Computed values

With r2SCAN, we obtain for Ba2NbN3 [C2/c] (at 300 K) a phononic part of the thermal conductivity of 1.9 W m⁻¹ K⁻¹, an isotopically pure lattice thermal conductivity of 1.9 W m⁻¹ K⁻¹, a lattice thermal conductivity including grain-boundary scattering (100 nm grains) of 1.5 W m⁻¹ K⁻¹, a lattice thermal diffusivity α_L of 1.1 mm²/s, a volumetric heat capacity at constant volume of 1.70 MJ/(m³ K) and a heat-capacity-weighted phonon–phonon linewidth in per cent of frequency of 2.9.
With r2SCAN+U, we obtain for rhombohedral MoVCr2O6 [R3] (temperature: 300 K) a κ_L along a of 17 W m⁻¹ K⁻¹, a b-axis lattice thermal conductivity of 17 W m⁻¹ K⁻¹ and a κ_L along c of 18 W m⁻¹ K⁻¹.
With r2SCAN+rVV10, we obtain for rhombohedral Tb2Cs3Br9 [R-3c] (temperature: 300 K) a phononic part of the thermal conductivity of 0.29 W m⁻¹ K⁻¹, an isotopically pure lattice thermal conductivity of 0.29 W m⁻¹ K⁻¹, a lattice thermal conductivity including grain-boundary scattering (100 nm grains) of 0.27 W m⁻¹ K⁻¹, a lattice thermal diffusivity α_L of 0.26 mm²/s, a volumetric heat capacity at constant volume of 1.12 MJ/(m³ K) and a heat-capacity-weighted phonon–phonon linewidth in per cent of frequency of 6.4.
With r2SCAN, we obtain for hexagonal UNd3O6Cl3 [P63/m] (temperature: 600 K) a phononic part of the thermal conductivity of 1.0 W m⁻¹ K⁻¹, an isotopically pure lattice thermal conductivity of 1.1 W m⁻¹ K⁻¹, a lattice thermal conductivity including grain-boundary scattering (100 nm grains) of 0.98 W m⁻¹ K⁻¹, a lattice thermal diffusivity α_L of 0.43 mm²/s, a volumetric heat capacity at constant volume of 2.42 MJ/(m³ K) and a heat-capacity-weighted phonon–phonon linewidth in per cent of frequency of 7.5.
With r2SCAN, we obtain for orthorhombic ZnY2BaO5 [Pnma] (temperature: 300 K) a κ_L along a of 3.0 W m⁻¹ K⁻¹, a b-axis lattice thermal conductivity of 3.9 W m⁻¹ K⁻¹ and a κ_L along c of 3.2 W m⁻¹ K⁻¹.
With r2SCAN, we obtain for tetragonal Nb4N5 [I4/m] (temperature: 600 K) (remark: metallic, and in good metals electrons carry most of the heat; by r2SCAN, their part is 6.7 W/(m K) at 300 K; the lattice part leaves out scattering by electrons, so may be too high) a κ_L along a of 6.2 W m⁻¹ K⁻¹, a b-axis lattice thermal conductivity of 6.2 W m⁻¹ K⁻¹ and a κ_L along c of 7.9 W m⁻¹ K⁻¹.
Calculations on orthorhombic NiK2P2 [Cmcm] (temperature: 300 K) with r2SCAN yield a κ_L along a of 1.4 W m⁻¹ K⁻¹, a b-axis lattice thermal conductivity of 1.1 W m⁻¹ K⁻¹ and a κ_L along c of 2.2 W m⁻¹ K⁻¹.
With r2SCAN+rVV10, we obtain for tetragonal In2BaSe4 [I422] (temperature: 600 K) a κ_L along a of 0.62 W m⁻¹ K⁻¹, a b-axis lattice thermal conductivity of 0.62 W m⁻¹ K⁻¹ and a κ_L along c of 1.6 W m⁻¹ K⁻¹.
Calculations on trigonal SrGeWO6 [P312] (temperature: 300 K) with r2SCAN yield a phononic part of the thermal conductivity of 4.1 W m⁻¹ K⁻¹, an isotopically pure lattice thermal conductivity of 4.2 W m⁻¹ K⁻¹, a lattice thermal conductivity including grain-boundary scattering (100 nm grains) of 3.0 W m⁻¹ K⁻¹, a lattice thermal diffusivity α_L of 1.8 mm²/s, a volumetric heat capacity at constant volume of 2.29 MJ/(m³ K) and a heat-capacity-weighted phonon–phonon linewidth in per cent of frequency of 2.8.
Calculations on orthorhombic Al3FeSi2 [Pbcn] (temperature: 600 K) with r2SCAN (remark: metallic, and in good metals electrons carry most of the heat; by r2SCAN, their part is 9.9 W/(m K) at 300 K; the lattice part leaves out scattering by electrons, so may be too high) yield a κ_L along a of 3.2 W m⁻¹ K⁻¹, a b-axis lattice thermal conductivity of 3.1 W m⁻¹ K⁻¹ and a κ_L along c of 3.1 W m⁻¹ K⁻¹.
Calculations on orthorhombic YLaTe3 [Cmcm] (temperature: 600 K) with r2SCAN+rVV10 yield a phononic part of the thermal conductivity of 0.73 W m⁻¹ K⁻¹, an isotopically pure lattice thermal conductivity of 0.73 W m⁻¹ K⁻¹, a lattice thermal conductivity including grain-boundary scattering (100 nm grains) of 0.64 W m⁻¹ K⁻¹, a lattice thermal diffusivity α_L of 0.60 mm²/s, a volumetric heat capacity at constant volume of 1.22 MJ/(m³ K) and a heat-capacity-weighted phonon–phonon linewidth in per cent of frequency of 5.1.
Calculations on tetragonal GdCsTe4 [P4/nbm] (temperature: 300 K) with r2SCAN+rVV10 yield a κ_L along a of 1.4 W m⁻¹ K⁻¹, a b-axis lattice thermal conductivity of 1.4 W m⁻¹ K⁻¹ and a κ_L along c of 0.62 W m⁻¹ K⁻¹.